[r²SCAN] ordered RbMg0.5Cd0.5F3 (Fm-3m): GH = 36.90 GPa, Young's modulus (Voigt–Reuss–Hill average) = 94.80 GPa, elastic tensor component C11 = 135.3 GPa, elastic tensor component C12 = 42.39 GPa, elastic tensor component C44 = 31.63 GPa
[r²SCAN] Ir2P5O12 (C2/m) (remark: doubtful: it includes the strain energy of another functional's geometry): heat of formation = -1.2 eV atom⁻¹
[r²SCAN] GeCu3O4 (Pc): magnetization M = 0.1 Bohr magnetons per atom
[SevenNet-0 (machine-learned potential)] AgNiRh2Co2 (Amm2): bulk modulus B = 196 GPa
[HSE06+D3] Cl (elemental chlorine) (I-43m) (remark: doubtful: two programs disagree under rev-vdW-DF2): theoretical Eg^dir = 3.776 eV
[PBEsol] HfGaNaTe4 (Cm): density of states within about 0.2 eV of the Fermi energy = 0.190 states/eV per atom
[rev-vdW-DF2] SrAt2 (P-3m1) (remark: without LO-TO splitting): top zone-centre optical mode = 129 cm-1
[SG4] Al5Cu6W (Cmmm): average volume per atom = 13 Å³/atom